DFT results

B3LYP-D4/C-PCM gives the first intermediate in the aqueous cleavage of the Ge-Si bond of Ge(SiH3)(OH)2-SiH3 (a cluster model of SiGe) by F⁻ (no further explicit waters, etchant at 1 mol/L, associative path; at this point: adduct) a r(Ge–Si_leaving) of 2.390 Å, a Ge–F distance to the incoming group of 2.112 Å and a bond angle between the newly attached and departing groups of 83 degrees.
ωB97M-V//ωB97X-D3(BJ) predicts that gaseous Hf(OMe)4 (name: tetramethoxohafnium) (remark: not checked against measurements) has a first vertical ionization energy of 9.69 eV and an IP_ad of 9.12 eV.
r²SCAN gives vacancy-mediated migration of Ni in MoSi2 in I4/mmm (substituting for Mo, as a complex with a vacant Mo site) (remark: this method missed its lab check; may not be converged with the cell's size; an upper bound) an activation energy of diffusion at a fixed vacancy concentration of 5.92 eV.
harmonic transition-state theory on r²SCAN+rVV10//rev-vdW-DF2 gives the reaction SiCl* + H* → HCl* + Si* on Rh(211) (remark: the same calculation in rev-vdW-DF2 missed its lab check on barriers; the energy of spin polarization is rev-vdW-DF2's; may be too high, as its change with spin is borrowed; the path may rise further; only an estimate, as no saddle converged; the slab's lower magnetic state isn't used; a reactant or product has no intact minimum) a log₁₀(k1/s⁻¹), forward step, per site with θ = 1 for each adsorbed reactant, T = 200 °C of -20.9, a log₁₀(k1/s⁻¹), forward step, per site with θ = 1 for each adsorbed reactant, T = 300 °C of -14.8 and a log₁₀(k1/s⁻¹), forward step, per site with θ = 1 for each adsorbed reactant, T = 400 °C of -10.4.
transition-state theory on rev-vdW-DF2//r²SCAN+rVV10 predicts that the reaction Si3H8(g) → SiH(SiH3)2* + H* (dissociative adsorption) at two bonded surface atoms (bare Si and bare Si) on otherwise H-covered Si(110) (1.25 nm² cell) (remark: r2SCAN+rVV10 missed its lab check on barriers) has a log10 of the rate constant in s⁻¹ from the adsorbed state at 800 °C of 10.8 and a log10 of the rate constant in s⁻¹ from the adsorbed state at 1000 °C of 11.1.
r²SCAN+rVV10 predicts that SiMe3Cl adsorbed on a free monolayer of h-BN (undissociated, 0.74 molecules/nm²) has an adsorption-induced deformation energy of the surface of 0.00 eV, a deformation energy of the adsorbate of 0.00 eV, an interaction energy (E_int) of the distorted fragments, adsorbate and surface of -0.34 eV and a nonlocal dispersion component of E_ads of -0.24 eV.
ωB97M-V//ωB97X-D3(BJ) gives gaseous Si(SiMe3)F2 (name: difluoro(trimethylsilyl)silicon) a Si 3p AO contribution to the excess-electron MO (optimized anion) of 58 %, a Si 3s AO contribution to the excess-electron MO (optimized anion) of 19 %, a F 2p AO contribution to the excess-electron MO (optimized anion) of 9 %, a C 2p AO contribution to the excess-electron MO (optimized anion) of 5 %, a fraction of the excess-electron orbital not spanned by the occupied free-atom shells at the anion equilibrium geometry of 5 % and an RMS radius of the excess-electron orbital in the relaxed anion of 2.0 Å.
rev-vdW-DF2 predicts that Ru(CO)3 adsorbed on Ru/Si-terminated CsCl-type RuSi(110) has a net Bader charge of the adsorbate of -0.68 e, a work function shift on adsorption at 1 adsorbate per 0.97 nm² of 0.57 eV and a top harmonic vibrational frequency of the adsorbed species of 1996 cm⁻¹.
transition-state theory on ωB97M-V//r²SCAN+rVV10 predicts that the reaction Si3H8(g) → SiH(SiH3)2* + H* (dissociative adsorption) at the two atoms of one dimer (bare Ge and bare Ge) on otherwise H-passivated Si(001)-2×1 surface (slab model with a 2.36 nm² lateral cell) (remark: r2SCAN+rVV10 missed its lab check on barriers) has a base-10 logarithm of the per-site rate (s⁻¹, per free site) of barrier crossing from the gas at 1 Torr and 400 °C of 0.3, a base-10 logarithm of the per-site rate (s⁻¹, per free site) of barrier crossing from the gas at 1 Torr and 600 °C of 0.4, a base-10 logarithm of the per-site rate (s⁻¹, per free site) of barrier crossing from the gas at 1 Torr and 800 °C of 0.6, a base-10 logarithm of the per-site rate (s⁻¹, per free site) of barrier crossing from the gas at 1 Torr and 1000 °C of 0.7, a log10 of the rate constant in s⁻¹ from the adsorbed state at 400 °C of 7.4 and a log10 of the rate constant in s⁻¹ from the adsorbed state at 600 °C of 8.5.
scalar-relativistic LDA gives a pair of neutral Ni and Y atoms in vacuum (lowest electronic state found, relative to the separated-atom limit) (remark: not checked against measurements) an interaction energy at a separation of 0.6 Å of 973.2 eV, an interaction energy at a separation of 0.7 Å of 533.2 eV, an interaction energy at a separation of 0.8 Å of 295.3 eV, an interaction energy at a separation of 0.9 Å of 169.7 eV, an interaction energy at a separation of 1 Å of 100.1 eV and an interaction energy at a separation of 1.1 Å of 59.18 eV.
PBEsol on HSE06 geometries predicts that a nearest-neighbor v_O–Al_Hf pair in ordered Hf0.5Zr0.5O2 in Pc (polar orthorhombic phase, Hf and Zr in alternate (001) planes, charge +2, spin 1/2, on the O site with 2 Hf and 2 Zr at a mean 2.19 Å, about C1 symmetry, nucleus: Zr with 7 O at 2.01 to 2.36 Å, 2.36 Å from the atom with the most spin) (remark: the isotropic part is numerically unsure by about 3 MHz; the isotropic part lacks core polarization) has a ⁹¹Zr isotropic hyperfine coupling constant of 2.44 MHz.
r²SCAN predicts that a freestanding NW (wire axis ∥ [111], D = 0.94 nm) of Mo in Im-3m (12-atom repeat unit, axial transport at 300 K) (remark: not checked against measurements; magnetic here, unlike the bulk, perhaps spuriously; functionals differ widely on its moments; another spin state competes; the k-mesh may miscount a channel) has a ballistic conductance G with a rigid -0.2 eV shift of the Fermi level of 10.8 G₀, a ballistic conductance G with a rigid -0.1 eV shift of the Fermi level of 11.1 G₀, a ballistic conductance G with a rigid +0.1 eV shift of the Fermi level of 10.8 G₀ and a ballistic conductance G with a rigid +0.2 eV shift of the Fermi level of 13.8 G₀.
rev-vdW-DF2 on r²SCAN+rVV10 geometries gives individual Cs atom on a free-standing 1H-MoS2 membrane with a hole of one Mo atom and the six S atoms bonded to it (remark: not checked against measurements; the empty opening is metastable; assumes that the spin changes freely) a penetration barrier through the sheet from the landing site of 1.41 eV.
HSE06 + Boltzmann transport with a constant relaxation time gives Sr3Sn5 in Cmcm (r2SCAN-relaxed structure, b < a < c) (remark: the same calculation in r2SCAN missed its lab check on Hall coefficients for a constant mean free path) an ordinary low-field Hall coefficient RH for B ∥ a at 295 K (negative for electrons) of 0.613 ×10⁻¹⁰ m³/C, an initial slope dρ_H/dB of the ordinary Hall resistivity for B ∥ b at 295 K (negative if electron-like) of 1.65 ×10⁻¹⁰ m³/C, an ordinary part of the weak-field Hall coefficient at 295 K for H//c (RH < 0 if electron-like) of -2.68 ×10⁻¹⁰ m³/C and a directionally averaged low-field Hall coefficient R0 at T = 295 K of -0.141 ×10⁻¹⁰ m³/C.
r²SCAN gives a Zn atom (bonded to 3 O; to 4 O without the defect; 1.80 Å from the defect) at an O vacancy (charge 0; the missing O was bonded to 2 Ga and 1 Zn; nearest metals Ga at 1.6 Å, Ga at 1.7 Å, Zn at 1.8 Å, Ga at 3.7 Å and Zn at 3.9 Å) in a-In–Ga–Zn–O with cation ratio In:Ga:Zn = 1:3:2 (remark: not checked against measurements; a learned potential made the glass; with the core hole its sign may differ) a ΔEB(Zn 1s, initial state) with respect to the pristine-film Zn average of 0.78 eV and an initial-state contribution to the Zn 1s binding energy shift, referenced to the same atom with no defect present of 0.86 eV.
r²SCAN+rVV10 predicts that calcium and zirconium co-doped zinc blende AlN, 8.33 at.% Ca and 8.33 at.% Zr on the cation sublattice (0 GPa, Al40Ca4Zr4N48 quasirandom supercell, single configuration) (remark: not checked against measurements) has a cell length a of 4.484 Å.